First-principles data

| crystal | symmetry | system | experiment | method | remark | result |
|---|---|---|---|---|---|---|
| Ni5Au2Sb | I4/mmm | - | - | hybrid DFT (HSE06) | doubtful: it relaxed to a cell whose proportions differ from the given one's by over 8% | lowest optical phonon at the zone centre (negative if imaginary) 83.41 cm⁻¹ |
| CoZr4 | Ibam | - | - | MACE-MPA-0 (machine-learned potential) | - | lowest optical phonon at the zone centre (negative if imaginary) 31.41 cm⁻¹ |
| Pt5Co3Ti | Imm2 | - | - | SevenNet-l3i5 (machine-learned potential) | - | lowest optical phonon at the zone centre (negative if imaginary) 77.16 cm⁻¹ |
| C6H6Te6 | P21/c | - | - | rVV10 | - | lowest optical phonon at the zone centre (negative if imaginary) 17.02 cm⁻¹ |
| C2N2Se | Cmce | - | - | MACE-MPA-0+D3(BJ) (machine-learned potential) | doubtful: it relaxed to a cell whose proportions differ from the given one's by over 8% | lowest optical phonon at the zone centre (negative if imaginary) -28.59 cm⁻¹ |
| Hf5CN4 | R-3m | - | - | MACE-MPA-0 (machine-learned potential) | - | lowest optical phonon at the zone centre (negative if imaginary) 70.55 cm⁻¹ |
| scheelite-type NaO4I | I41/a | -0.5% biaxial strain in the (001) plane | unstrained NaO4I (H0_4, tetragonal, I41/a): refractive index = 1.705 (at 589 nm, in the basal plane) | DFT-PBEsol | - | lowest optical phonon at the zone centre (negative if imaginary) 85.88 cm⁻¹; mean electronic relative permittivity 3.372; long-wavelength refractive index (mean over directions) 1.836 |
| GaSbAl4N2P4 | Cm | - | - | DFT-PBEsol | - | lowest optical phonon at the zone centre (negative if imaginary) 68.36 cm⁻¹ |
| sodium monouranate | Cmmm | - | - | revPBE0 | - | lowest optical phonon at the zone centre (negative if imaginary) 69.87 cm⁻¹ |
| In4Ta2Sc | I4/mmm | - | - | DFT-PBEsol | - | lowest optical phonon at the zone centre (negative if imaginary) 68.87 cm⁻¹ |
| CuAg6 | R-3 | - | - | DFT (LDA) | - | lowest optical phonon at the zone centre (negative if imaginary) 98.88 cm⁻¹ |
| OsS2I12 | C2/m | - | - | rVV10 | - | lowest optical phonon at the zone centre (negative if imaginary) 16.73 cm⁻¹ |